At the r2SCAN level, Ag at the Al position (Ag(Al)) in aluminum arsenide (AlAs) (remark: the spin is unsure) shows an unpaired electron count at charge 0 of 2, an unpaired electron count at charge -1 of 1, an unpaired electron count at charge -2 of 0.0 and an on-site magnetic moment of Ag in the 0 charge state, integrated over the PAW sphere of 0.22 Bohr magnetons.

At the HSE06 level, polar orthorhombic (Pca21) ZrO2 with B on 6.25% of the cation sites and compensating vacancies on 1.56% of the O sites (stress-free, one quasi-random Zr30B2O63 cell) shows a direction-averaged clamped-strain static permittivity of 23.3, a static dielectric constant along the long a axis at fixed strain of 20.2, a static relative permittivity εr along the b axis at constant strain of 23.9 and a static relative permittivity εr along the polar c-axis at constant strain of 25.8.

At the HSE06-D3(BJ)//r2SCAN+rVV10 level, the reaction Mo(C6H6)2 → Mo(C6H6)* + C6H6 at a full inhibitor layer of acetic acid (bound by AcOH + NH2* → C2H3O2* + NH3; 4.3 per nm²) on a-Si3N4 slab terminated by NH2 (4.3 nm⁻²) and NH (4.3 nm⁻²) (1.16 nm² cell) (remark: not checked against measurements; a structure isn't fully relaxed; its edge-sharing tetrahedra may be unusually reactive; one patch of a glass that a learned potential made; the slab has a lower form) shows an energy of the separated products relative to the separated reactants of 1.37 eV.

At the r2SCAN ΔSCF on r2SCAN+rVV10 geometries level, an F atom (bonded to Al of the surface) of reacted MoF6 (split into F5MoO (with O from the slab, with no bond to the surface) and F (on Al)) on amorphous Al2O3 with a surface OH density of 7.2 nm⁻² (coverage 0.90 per nm²) (remark: its lab check passed, but had no case like this; one small patch, and a learned potential made the glass; the surface is metastable, as it has a lower form; includes a rearrangement of the slab; other products may be lower) shows a F 1s BE (vs. E_vac of the adsorbate-free surface, one-point calibration to experiment) of 689.69 eV.